Simulation summary

bare Cu(100) surface, ordered monolayer of the phosphonic acid C4H11O3P (R-PO(OH)2 → RPO3* + H2, R = butyl), coverage 4.51 molecules nm⁻², 2 per surface cell; r2SCAN+rVV10 on rev-vdW-DF2 geometries (remark: not checked against measurements); ΔE_rxn per molecule (vs uncoated surface + gas, negative if favourable): -1.67 eV; work function Φ of the uncoated substrate: 4.65 eV